According to HSE06, Cl migration by the interstitial mechanism in zinc-blende InP [F-43m] (path: the lowest for long-range travel, charge -1) has a migration barrier of 0.90 eV.

According to r²SCAN, Br_i diffusion in CaF2 [No. 225] (path: the lowest for long-range travel, charge +1) (remark: not checked against measurements) has a migration barrier of 1.08 eV, a migration volume (positive if pressure raises the barrier) of -4.1 Å^3, a minimum ∂Em/∂ε_biax over orientations, (001) plane, tensile strain positive of 29 meV/%, a rate of change of the diffusion barrier with equibiaxial tensile strain in the (001) plane, highest value over orientations of 40 meV/%, a min. dE_m/dε over orientations (uniaxial stress ∥ [110], tensile ε > 0) of -33 meV/% and a highest change in migration barrier per unit tensile strain over all orientations, uniaxial stress along [110] of 54 meV/%.

According to optB86b-vdW on r²SCAN geometries, Ru_i diffusion in ZrSi2 [No. 63] (cell edges c, a, b in order of increasing length) (remark: not checked against measurements) has an energy barrier for migration parallel to [100] of 3.52 eV, an upper bound on the migration barrier within the (010) plane of 3.56 eV, an upper bound on the migration barrier for three-dimensional diffusion of 5.76 eV and a highest saddle-point energy along the Ru diffusion path relative to bulk Ru of 2.89 eV.

At the r²SCAN level, Be_i diffusion in Mo3Si [No. 223] (remark: not checked against measurements) shows a 3D migration barrier of 0.09 eV and a highest saddle-point energy along the Be diffusion path relative to bulk Be of 4.65 eV.

At the HSE06 on r²SCAN geometries level, Si migration by the interstitial mechanism in ZrB2 [P6/mmm] (remark: not checked against measurements; a lower path may be missing; a hybrid on so coarse a k-mesh is unreliable in a metal) shows a migration energy in the (001) plane of 4.41 eV.

At the PBEsol on r²SCAN geometries level, Mn migration by the interstitial mechanism in Ni3Si [Pm-3m] (remark: not checked against measurements) shows a migration energy in the (100) plane of 0.67 eV, a 3D migration barrier of 1.34 eV, a highest saddle-point energy along the Mn diffusion path relative to bulk Mn of 4.74 eV, a relative energy of the true interstitial configuration, referenced to the most stable configuration with the atom on a host site of 0.54 eV and a migration barrier for purely interstitial diffusion, without occupying a host lattice site of 1.02 eV.

According to PBEsol on r²SCAN geometries, Rh_i diffusion in MoN [No. 62] (setting with b shortest and a longest) (remark: not checked against measurements; the perfect host can distort, which makes this less sure) has an energy barrier for migration parallel to [010] of 2.16 eV, a 3D migration barrier of 2.52 eV and a highest saddle-point energy along the Rh diffusion path relative to bulk Rh of 9.35 eV.

According to RPBE on r²SCAN geometries, vacancy-mediated migration of Ru in Al [No. 225] (substitutional on the Al site, paired with V_Al) (remark: not checked against measurements) has a 3D migration barrier of 1.80 eV, an energy of the highest solute–vacancy exchange transition state above the lowest-energy solute–vacancy pair of 1.80 eV and a binding energy of the solute–vacancy pair (positive values mean binding) of -0.06 eV.

According to RPBE on r²SCAN geometries, vacancy-mediated migration of Y in NbB2 [No. 191] (substitutional on the Nb site, paired with V_Nb) (remark: not checked against measurements; activation energies built on it missed their lab check) has a migration energy in the (001) plane of 5.86 eV, an upper bound on the migration barrier for three-dimensional diffusion of 9.42 eV and an energy of the highest solute–vacancy exchange transition state above the lowest-energy solute–vacancy pair of 5.18 eV.

At the RPBE on r²SCAN geometries level, Os migration by the vacancy mechanism in Au [Fm-3m] (on Au's site, paired with a vacancy of Au) (remark: not checked against measurements; a moment differs between the k-meshes) shows a 3D migration barrier of 1.44 eV and a binding energy of the solute–vacancy pair (positive values mean binding) of 0.04 eV.

According to optB86b-vdW on r²SCAN geometries, vacancy-mediated migration of Ag in TiSi [No. 62] (on the Ti site, paired with a V_Ti, axes b < c < a) (remark: not checked against measurements; activation energies built on it missed their lab check) has an energy barrier for migration parallel to [010] of 3.14 eV, an upper bound on the migration barrier for three-dimensional diffusion of 3.62 eV and an energy of the highest solute–vacancy exchange transition state above the lowest-energy solute–vacancy pair of 1.87 eV.

At the GGA-PBEsol level, Ca migration by the interstitial mechanism in zinc-blende AlAs [F-43m] (path: the lowest for long-range travel, charge +2) (remark: not checked against measurements) shows a migration barrier of 1.40 eV, a migration volume (positive if pressure raises the barrier) of 6.6 Å^3, a slope of migration energy vs. tensile biaxial strain in the (001) plane of -30 meV/%, a min. dE_m/dε over orientations (uniaxial stress ∥ [110], tensile ε > 0) of -58 meV/% and a highest change in migration barrier per unit tensile strain over all orientations, uniaxial stress along [110] of 29 meV/%.

At the RPBE level, diffusion of the interstitial Cu along the Σ17 (410)[001] symmetric tilt grain boundary in rock-salt TiN (remark: not checked against measurements; a path might leave an antisite behind; not relaxed in its magnetic state) shows a migration activation energy Ea,m parallel to [1-40] of 5.05 eV, a migration barrier along the easiest direction, referenced to bulk of -0.64 eV and a migration barrier in the easiest direction minus the bulk's, plus the segregation energy of -7.32 eV.

At the RPBE level, diffusion of the interstitial F along the (112)[1-10] symmetric tilt grain boundary in C11b MoSi2 (remark: not checked against measurements; some host atoms leave their sites in the lowest form) shows a migration activation energy Ea,m parallel to [1-10] of 1.45 eV.

At the optB86b-vdW on r²SCAN geometries level, vacancy-mediated migration of Bi in IrO2 [No. 136] (substitutional on the Ir site, paired with V_Ir) (remark: not checked against measurements; activation energies built on it missed their lab check) shows an energy barrier for migration parallel to [001] of 4.70 eV, an upper bound on the migration barrier for three-dimensional diffusion of 4.70 eV and an energy of the highest solute–vacancy exchange transition state above the lowest-energy solute–vacancy pair of 2.86 eV.

At the optB86b-vdW on r²SCAN geometries level, Au_i diffusion in RuSi [No. 221] (remark: not checked against measurements; sensitive to the numerical settings) shows a 3D migration barrier of 1.10 eV and a highest saddle-point energy along the Au diffusion path relative to bulk Au of 9.00 eV.

At the r²SCAN level, Au_i diffusion in NbSi2 [No. 180] (remark: not checked against measurements) shows a 3D migration barrier of 1.17 eV and a highest saddle-point energy along the Au diffusion path relative to bulk Au of 5.19 eV.

At the RPBE level, the Si adatom on Ni/Si-terminated δ-Ni2Si(101) (without reconstruction, thermodynamically most stable termination) (remark: the same calculation in r2SCAN missed its lab check on pure metals' adatoms) shows a barrier height for migration along the [010] direction of 0.70 eV and an Ea of diffusion ∥ [010], formation energy included, stoichiometric crystal at 300 °C of 1.01 eV.

At the PBEsol on r²SCAN geometries level, vacancy-mediated migration of Ge in WSi2 [No. 139] (substitutional on the Si site, paired with V_Si) (remark: not checked against measurements; activation energies built on it missed their lab check) shows a migration energy in the (001) plane of 0.81 eV, an upper bound on the migration barrier for three-dimensional diffusion of 1.41 eV and an energy of the highest solute–vacancy exchange transition state above the lowest-energy solute–vacancy pair of 0.55 eV.

At the GGA-PBEsol level, diffusion of the interstitial F in bulk MnP-type NiSi (remark: not checked against measurements; a path might leave an antisite behind; some host atoms leave their sites in the lowest form) shows a migration energy of 0.47 eV.

According to optB86b-vdW on r²SCAN geometries, vacancy-mediated migration of Bi in Ti [No. 194] (substitutional on the Ti site, paired with V_Ti) (remark: not checked against measurements) has a migration energy in the (001) plane of 0.60 eV, an upper bound on the migration barrier for three-dimensional diffusion of 0.70 eV, an energy of the highest solute–vacancy exchange transition state above the lowest-energy solute–vacancy pair of 0.35 eV and a binding energy of the solute–vacancy pair (positive values mean binding) of 0.38 eV.

According to optB86b-vdW on r²SCAN geometries, vacancy-mediated migration of Ge in TiB2 [No. 191] (substitutional on the Ti site, paired with V_Ti) (remark: not checked against measurements; activation energies built on it missed their lab check) has a migration energy in the (001) plane of 4.74 eV, an upper bound on the migration barrier for three-dimensional diffusion of 8.29 eV and an energy of the highest solute–vacancy exchange transition state above the lowest-energy solute–vacancy pair of 4.74 eV.

According to r²SCAN, the Sc–vacancy pair moving on the Ga sublattice in zinc-blende GaAs [No. 216] (path: the lowest for long-range travel, charge -3) has a migration barrier of 2.03 eV.

At the r²SCAN level, V migration by the interstitial mechanism in Ti2AlN [P63/mmc] (remark: not checked against measurements) shows a migration energy in the (001) plane of 0.37 eV, an upper bound on the migration barrier for three-dimensional diffusion of 5.77 eV and a highest saddle-point energy along the V diffusion path relative to bulk V of 3.40 eV.

At the RPBE on r²SCAN geometries level, Au migration by the interstitial mechanism in WC [P-6m2] (remark: not checked against measurements) shows a migration energy in the (001) plane of 2.40 eV, an upper bound on the migration barrier for three-dimensional diffusion of 4.15 eV, a highest saddle-point energy along the Au diffusion path relative to bulk Au of 15.56 eV, a relative energy of the true interstitial configuration, referenced to the most stable configuration with the atom on a host site of 1.01 eV and a migration barrier for purely interstitial diffusion, without occupying a host lattice site of 4.55 eV.

According to HSE06, La_i diffusion in theta-Al2O3 (path: the lowest for long-range travel along one line, charge +3) (remark: not checked against measurements) has a migration barrier of 1.56 eV.

At the RPBE on r²SCAN geometries level, Zn_i diffusion in IrSi [No. 62] (lattice parameters b < a < c) (remark: not checked against measurements) shows an energy barrier for migration parallel to [010] of 0.27 eV, a migration energy in the (100) plane of 0.79 eV, a 3D migration barrier of 1.07 eV and a highest saddle-point energy along the Zn diffusion path relative to bulk Zn of 2.42 eV.

At the GGA-PBEsol level, diffusion of the O vacancy along the Σ3 (112)[1-10] symmetric tilt grain boundary in rock-salt MgO (defect charge state 0) (remark: the same calculation in r2SCAN missed its lab check) shows a migration activation energy Ea,m parallel to [1-10] of 2.40 eV and a migration activation energy Ea,m parallel to [11-1] of 2.40 eV.

According to r²SCAN, vacancy-mediated migration of Co in Al2Cu [No. 140] (starting from an Co_Al–V_Al pair, whose minimum-energy arrangement puts Co on the Cu sublattice) (remark: not checked against measurements; activation energies built on it missed their lab check) has a 3D migration barrier of 1.04 eV and an energy of the highest solute–vacancy exchange transition state above the lowest-energy solute–vacancy pair of 1.04 eV.

According to RPBE on r²SCAN geometries, interstitial vanadium diffusion in TiC [No. 225] (remark: not checked against measurements) has a 3D migration barrier of 0.91 eV and a highest saddle-point energy along the V diffusion path relative to bulk V of 7.37 eV.

At the PBEsol on r²SCAN geometries level, Ru_i diffusion in Ta5N6 [No. 193] (remark: not checked against measurements; a lower path may be missing; may be a little too low, as the path may rely on the cell's periodic images) shows a migration energy in the (001) plane of 3.48 eV, an upper bound on the migration barrier for three-dimensional diffusion of 5.25 eV and a highest saddle-point energy along the Ru diffusion path relative to bulk Ru of 7.60 eV.

At the r²SCAN level, diffusion of the pair of substitutional O and a vacancy on N sites along the (10-13) twin boundary in WC-type TaN (remark: not checked against measurements) shows a migration activation energy Ea,m parallel to [1-210] of 2.68 eV, a migration activation energy Ea,m parallel to [30-3-2] of 5.25 eV, a migration barrier along the easiest direction, referenced to bulk of -1.39 eV and a migration barrier in the easiest direction minus the bulk's, plus the segregation energy of -5.63 eV.